Task: estimate the LDA result for Ag3Pt (space group C2/m).
Answer: volume 15.7 Å3/atom

Task: estimate the PET-OMat-S (machine-learned potential) result for Zn2MgO3 (space group I-4m2) ((001)-plane biaxial strain: +1%).
Answer: volume 12.4 Å3/atom